- H₂O* → OH* + H* on Ru(101̄5) with 0.6 p-cymene molecules per nm² preadsorbed, 1.69 nm² cell, cymene: p-cymene: rev-vdW-DF2 (remark: not checked against measurements; the search may have missed a lower arrangement of the layer) reaction energy (each species adsorbed separately) -0.88 eV
- amorphous In-Ga-Zn oxide (In:Ga:Zn = 1:3:2), O atom (neighbours Ga at 1.81 Å (which has 4 O), Zn at 1.93 Å (4 O), Zn at 1.95 Å (4 O); 2.73 Å from the defect) at an O vacancy with one H 3.6 Å away (charge -1; as H on metal; the missing O was bonded to 1 Ga and 3 Zn; the metals nearest to the vacant site are Zn at 1.2 Å, Ga at 1.6 Å, Zn at 2.4 Å, Ga at 3.0 Å and Ga at 3.5 Å): HSE06 on r2SCAN geometries (remark: such values missed their lab check; a learned potential made the glass; metals trap two of the electrons, and in HSE06 such forms are almost never as stable as charge +1) quadrupole coupling C_Q of ¹⁷O 5.66 MHz, field-gradient asymmetry η 0.15
- theta-aluminum oxide, substitutional silicon impurity at the aluminum site paired with a substitutional hafnium impurity at the aluminum site, charge -1, spin 1/2, on the Al site with 4 O at a mean 1.77 Å and the Al site with 6 O at a mean 1.93 Å, about Cs symmetry, nucleus: Hf with 6 O at 2.03 to 2.35 Å, part of the defect and with the most spin: r2SCAN on HSE06 geometries (remark: hardly checked against measurements for such a metal; the orbital term is left out, and may be large; the isotropic part lacks core polarization) isotropic ¹⁷⁷Hf hyperfine coupling a 52.2 MHz, axial ¹⁷⁷Hf hyperfine coupling b (A∥ = a + 2b) 10.5 MHz
- Hf(NEtMe)4 adsorbed on bare In0.5Ga0.5As(110), coverage 0.51 per nm², intact: RPBE-D3//r2SCAN+rVV10 (remark: the same calculation in r2SCAN+rVV10 missed its lab check; the alloy is an ordered stand-in) adsorption energy (negative if bound) -1.18 eV
- Si–Si cleavage step in silicon wet etching by aqueous OH⁻ with N(CH₃)₄⁺ (cluster model SiH(OH)₂-SiH₃), 3 further explicit waters, etchant at 1 mol/L, its parts already together, associative path: ωB97M-V/SMD//B3LYP-D4 (remark: this method missed its lab check; no saddle was found, so a constrained structure stands in for it) electronic energy of the first transition state relative to the separated reactants (Si-O forms) -50.5 kJ/mol
- IrF₆* → IrF₅* + F* on Ir(100): RPBE//rev-vdW-DF2 activation barrier from the adsorbed reactant 0.04 eV, energy of the transition state relative to the gas-phase reactant -1.00 eV
- surface reaction CCHCHC_ads → CHCHC_ads + C_ads at the Al-terminated (101̄1) surface of Ni₂Al₃: RPBE//rev-vdW-DF2 activation barrier from the adsorbed reactant 1.53 eV
- NbP (space group I41md), free-standing 1.71 nm diameter [100] nanowire, 48 atoms per repeat, as Nb24P24, 300 K, current along the wire: r²SCAN (remark: not checked against measurements; magnetic here, unlike the bulk, perhaps spuriously) ballistic conductance 6.14 G₀, ballistic conductance per cross-sectional area 0.206 ×10¹⁵ S/m², ratio to the bulk's ballistic conductance per area 3.42, ratio to the bulk's conductivity (at the same constant relaxation time) 1.19, share of the ballistic conductance in the majority spin channel 52 %
- amorphous HfF₄, reaction HfH3* + F* + H2(g) → HfH4* + HF(g) at a top Hf atom (originally bonded to 6 F), 1.39 nm² cell: r2SCAN+rVV10 (remark: not checked against measurements; includes a rearrangement of the surface; one site of one small amorphous model) reaction energy of the ligand's uptake 2.12 eV
- O substituting for N at the Σ13 (510)[001] symmetric tilt grain boundary in rock-salt TiN, one solute atom per 0.91 nm²: r²SCAN (remark: not checked against measurements) segregation energy from a substitutional site in bulk TiN (negative if bound) (most stable site) -0.44 eV
- amorphous In-Zn oxide (In:Zn = 5:1), O atom (bonded to 1 In and 2 Zn; 3.92 Å from the defect) at an O vacancy holding two H (charge +2; as one H on metal and a hydroxyl; the missing O was bonded to 3 In; nearest metals In at 1.9 Å, In at 2.2 Å, In at 2.7 Å, In at 3.1 Å and In at 3.3 Å): r²SCAN (remark: such values missed their lab check; a learned potential made the glass) quadrupole coupling C_Q of ¹⁷O 4.10 MHz, field-gradient asymmetry η 0.84
- c-silicon, copper interstitial paired with a substitutional germanium impurity, charge 0, spin 1/2, about C2v symmetry, nucleus: Si with 4 Si at 2.36 to 2.39 Å and 1 Cu at 2.71 Å, 2.71 Å from the atom with the most spin: r2SCAN on HSE06 geometries (remark: probably depends on the cell's size) net spin on the atom (in its Voronoi cell) 0.011 electrons
- H₂O(ads) → OH(ads) + H(ads) on Mo(110) at a Cl precoverage of 5.3 nm⁻², 1.12 nm² cell: rev-vdW-DF2 O-H distance in the transition state (breaking bond) 1.24 Å, magnitude of the transition state's imaginary frequency (rigid slab) 1271 cm-1, net Bader charge on the adsorbate in the transition state -0.39 e, zero-point correction to the forward barrier -0.19 eV
- methyl-terminated OSG (SiCOH) with Me/Si = 1.0 (Si₂₂C₂₂O₃₃H₆₆ cell), reaction Si-O + H2S → Si-SH + H-O of one molecule with one Si-O bond, at one 1.64 Å bond picked for a low transition state, with the attacked Si bonded to 3 O and 1 C, and the leaving O to 2 Si at an angle of 127° to the bond: r2SCAN on r2SCAN+rVV10 geometries (remark: barely checked against measurements; the glass is a bond-switching model; probably about 0.2 eV too low, to judge by coupled cluster on molecules) transition-state energy (relative to the free gas and the empty glass) 1.60 eV, activation barrier (from the molecule's lowest state beside the bond) 1.78 eV
- gaseous ScEt2(OH), name: diethyl(hydroxo)scandium: binary-encounter-Bethe (BEB) theory on G0W0 levels//ωB97X-D3(BJ) (remark: not checked against measurements) total electron-impact ionization cross section at 70 eV 19.1 Å², total electron-impact ionization cross section at 100 eV 18.5 Å², total electron-impact ionization cross section at 200 eV 14.7 Å², total electron-impact ionization cross section at 500 eV 8.60 Å², total electron-impact ionization cross section at 1000 eV 5.21 Å²
- gas-phase dissociative electron attachment e⁻ + MoCl3(NCMe)2 → MoCl2(NCMe)2⁻ (rearranged) + Cl, NCMe: acetonitrile: B2GP-PLYP-D3(BJ)//ωB97X-D3(BJ) (remark: not checked against measurements) thermochemical threshold energy at 0 K 1.41 eV
- a-InGaZnO (In:Ga:Zn = 5:1:6), O atom (bonded to 1 In and 3 Zn; 2.59 Å from the defect) at an O vacancy holding one H (charge -1; as H on metal; the missing O was bonded to 1 In, 1 Ga and 2 Zn; nearest metals Ga at 1.5 Å, Zn at 1.9 Å, In at 2.0 Å, Zn at 2.7 Å and Zn at 2.8 Å): r²SCAN (remark: not checked against measurements; a learned potential made the glass; it may ionize in a larger cell; metals trap two of the electrons, and in HSE06 such forms are almost never as stable as charge +1; without the cell's charged background, about 0.2 eV higher per unit of positive charge; with the core hole its sign may differ) initial-state O 1s binding-energy shift (relative to its element's mean in the defect-free film) -0.17 eV, initial-state O 1s binding-energy shift (relative to the same atom without the defect) -0.14 eV
- clean CoSi₂(111) (Si-Co-Si trilayer at the surface) after uptake of 8.2 N/nm², 1.10 nm² cell: r2SCAN+rVV10 (remark: a rebuilt layer, which a real surface needn't reach) number of broken back bonds in the cell 33
- TiSi2 (space group Cmcm), Br migration by the interstitial mechanism, at rest Br takes a site of Si and pushes that atom out, in the slowest direction, along [010]: PBEsol + harmonic transition-state theory on rescaled r2SCAN geometries and vibrations (remark: not checked against measurements; the lowest interstitial has a host atom off its site, which may take a high barrier to reach; the small cell strains the saddle, raising its energy; the barrier for three-dimensional diffusion is at rougher settings; one hop wasn't confirmed by a DFT saddle, so a barrier may be higher; a lower path may have been missed; most of the impurity would be trapped at vacancies, so a measured diffusivity would be lower; reaching this path from the most stable site may cost more) log10 of the diffusivity in m²/s (100 °C) -30.4, log10 of the diffusivity in m²/s (400 °C) -19.9, log10 of the diffusivity in m²/s (800 °C) -15.1, activation energy of diffusion (Arrhenius slope at 400 °C) 1.73 eV, log10 of the diffusion prefactor D0 in m²/s (400 °C) -6.9
- N_O-H complex near the a-Al₂O₃/a-InGaZn₄O₇ interface, 6.4 Å into the amorphous InGaZn4O7 from interface 1: r²SCAN (remark: one site in one model; a nearby site is lower; a lower state of another sort isn't counted; includes a wider rearrangement of the stack; not checked against measurements) binding energy (positive if bound) relative to a free H atom (charge +5 before and after) 3.77 eV
- extra F atom at an interstitial site near the amorphous HfO₂/amorphous InGaZn₄O₇ interface, 4.6 Å into the amorphous HfO2 from interface 1, bonded to 2 Hf at charge +1, bonded to 3 Hf at charge -1: HSE (remark: one site in one model; a metastable level; includes a wider rearrangement of the stack; involves a charge at which the stack's own anions bond to each other; its depth differs with its charge; this method missed its lab check) transition level above valence band of amorphous InGaZn4O7 (+1/0) 1.63 eV, transition level below conduction band of amorphous InGaZn4O7 (+1/0) 0.84 eV, transition level above valence band of amorphous HfO2 (+1/0) 1.47 eV, transition level below conduction band of amorphous HfO2 (+1/0) 4.08 eV
- ordered Hf₀.₅Zr₀.₅O₂ (space group Pc, monoclinic), hydrogen interstitial paired with a substitutional tungsten impurity at the hafnium site, polar orthorhombic phase, Hf and Zr in alternate (001) planes, charge 0, spin 1/2, about C1 symmetry, nucleus: H with 1 W at 1.65 Å and 1 Zr at 2.39 Å, part of the defect, 1.65 Å from the atom with the most spin: DD-PBE0 on HSE06 geometries isotropic ¹H hyperfine coupling a -54.0 MHz, axial ¹H hyperfine coupling b (A∥ = a + 2b) 9.79 MHz, net spin on the atom (in its Voronoi cell) -0.011 electrons
- individual Se atom on a defect-free, free-standing trigonal prismatic (1H) WS₂ monolayer: RPBE-D3(0) on r2SCAN+rVV10 geometries (remark: r2SCAN+rVV10 missed the one such barrier measured; bonds of the sheet break open; new bonds form within the sheet; the atom probably desorbs more easily than it passes; partly strain, at r2SCAN+rVV10's lattice constant) barrier to pass through the sheet from where it lands 7.58 eV
- Ge/Ti co-substituted Pca2₁ Hf₀.₅Zr₀.₅O₂ (Ge on 6.25% of cation sites, Ti on 6.25% of cation sites), stress-free, one quasi-random Hf14Zr14Ge2Ti2O64 cell, uniform polarization reversal with the polar and spacer layers swapping roles: r2SCAN+rVV10 (remark: not checked against measurements) energy of the reversed state relative to the start, with the dopants left in place -2.3 meV per formula unit, spontaneous polarization (half the charge switched along c) 40.9 μC/cm²